First-principles data

alpha-cristobalite SiO2 (101) surface carrying 4.9 × 10¹⁴ single silanols/cm², band of the bend of OH bonded to Si (2 modes per cell) at the reacting site after the step O-MoCl4* + H2O → O-MoCl3(OH)* + HCl (earlier: MoCl5 binds at O-H and loses Cl as HCl), lateral cell size 1.6 nm² by rev-vdW-DF2 (remark: not checked against measurements; the product may have lower forms) -> infrared band strength per cell for out-of-plane polarisation 120 km/mol
otherwise H-passivated (110) surface of Si, band of the bend of SiH bonded to three Si (4 modes per cell) at the reacting site after the step SiH2Cl2(g) → SiH2Cl* + Cl* (at two bonded surface atoms (bare Ge and bare Ge)), lateral cell size 1.3 nm² by r²SCAN+rVV10 (remark: not checked against measurements; this method's intensities are noisy on Si and Ge, and weak ones by twofold or more; the product may have lower forms) -> infrared band strength per cell for out-of-plane polarisation 2.0 km/mol
amorphous Si3N4 with 4.3 NH2 and 4.3 NH per nm², band of the antisymmetric N-H stretch of weakly hydrogen-bonded NH2 bonded to Si (mixed with the symmetric N-H stretch of hydrogen-bonded NH2 bonded to Si; one mode per cell), 1.2 nm² cell by rev-vdW-DF2 (remark: not checked against measurements; one small patch, and a learned potential made the glass) -> infrared band strength per cell for out-of-plane polarisation 2.8 km/mol